| formula | system | method | remark | result |
|---|---|---|---|---|
| clean C54-TiSi2(001) slab | N atom (bonded to H and 2 Si) of intact adsorbed SiMe3(NHSiMe3), coverage 0.64 × 10¹⁴ cm⁻² | r²SCAN ΔSCF on r²SCAN+rVV10 geometries | not checked against measurements; the thin slab distorts; the surface is metastable, as it has a lower form; a bond of the surface opens; the hole is probably overscreened in this small cell | core-level N 1s binding-energy shift (relative to N bonded to H and 2 Si in gaseous SiMe3(NHSiMe3), after adding the adsorbate-free surface's work function) -0.55 eV; final-state (screening) part of the N 1s shift (relative to N bonded to H and 2 Si in gaseous SiMe3(NHSiMe3), after adding the adsorbate-free surface's work function) -1.40 eV |
| Si3N4 on polar-face GaN | N atom (bonded to 2 Si at 1.64 to 1.66 Å with an angle of 117°; 2.7 Å from the defect's centre; 3.5 Å into the amorphous Si3N4 from the interface at the Ga face (0001) of GaN) at an N vacancy (charge +1; 5.1 Å into the amorphous Si3N4 from the interface at the Ga face (0001) of GaN) in a stack | r²SCAN ΔSCF on HSE06 geometries | atoms' shifts narrowly missed their lab check; one small model of the interface; includes a wider rearrangement of the stack; atoms move off their sites | core-level N 1s binding-energy shift (relative to the same atom without the defect) -1.64 eV |
| hexagonal GaN | Si_{Ga}–Va_{Ga}, charge -2, atom: N with 1 Si at 1.69 Å and 2 Ga at 1.89 to 1.90 Å, 1.7 Å from the defect | HSE06 ΔSCF on r²SCAN geometries | such values missed their lab check | core-level N 1s binding-energy shift (relative to the perfect crystal) -1.55 eV |
| p(2×1)-O/Mo(110) (0.5 ML, threefold hollow) | N atom (in NH2; bonded to 2 H, and to 2 Mo of the surface) of the adsorbed product of the step NH3 → NH2* + H* (NH3 dissociates at a bond to H), coverage 0.89 × 10¹⁴ cm⁻² | RPBE ΔSCF on r²SCAN+rVV10 geometries | not checked against measurements; the product may have lower forms | core-level N 1s binding-energy shift (relative to N bonded to 3 H in gaseous NH3, after adding the adsorbate-free surface's work function) -2.57 eV |